Computed values

crystal; system; theory; remark; result
AbA BcB CaC van der Waals homostructure of 3 MoS2 layers; atomic planes listed from the bottom, A/B/C for anions and a/b/c for cations; DFT (LDA); not checked against measurements; "mean electrostatic potential at layer 2's atoms minus layer 1's (from the bottom) -68.6 mV; mean electrostatic potential at layer 3's atoms minus layer 2's (from the bottom) -96.6 mV"
5-layer stack of WS2 in AbA CaC AbA BaB AcA stacking; atomic planes listed from the bottom, A/B/C for anions and a/b/c for cations; r2SCAN+rVV10; not checked against measurements; "mean electrostatic potential at layer 2's atoms minus layer 1's (from the bottom) 60.7 mV; electron transfer upward from layer 1 to layer 2 -1.74 ×10¹² cm⁻²; mean electrostatic potential at layer 3's atoms minus layer 2's (from the bottom) -54.9 mV; electron transfer upward from layer 2 to layer 3 1.72 ×10¹² cm⁻²; mean electrostatic potential at layer 4's atoms minus layer 3's (from the bottom) -0.6 mV; electron transfer upward from layer 3 to layer 4 -0.05 ×10¹² cm⁻²"
a 5-layer stack of WSe2 in AbA BcB AbA BcB AbA stacking; sites lettered from the bottom, anions in capitals; optB86b-vdW; not checked against measurements; "mean electrostatic potential at layer 2's atoms minus layer 1's (from the bottom) -39.3 mV; mean electrostatic potential at layer 3's atoms minus layer 2's (from the bottom) 47.7 mV; mean electrostatic potential at layer 4's atoms minus layer 3's (from the bottom) -47.7 mV; mean electrostatic potential at layer 5's atoms minus layer 4's (from the bottom) 39.3 mV"
5-layer stack of BN in Ab Bc Ca Ab Ca stacking; atomic planes listed from the bottom, A/B/C for anions and a/b/c for cations; DFT (LDA); not checked against measurements; "mean electrostatic potential at layer 2's atoms minus layer 1's (from the bottom) 163.4 mV; mean electrostatic potential at layer 3's atoms minus layer 2's (from the bottom) 147.8 mV; mean electrostatic potential at layer 4's atoms minus layer 3's (from the bottom) 141.7 mV; mean electrostatic potential at layer 5's atoms minus layer 4's (from the bottom) -157.4 mV"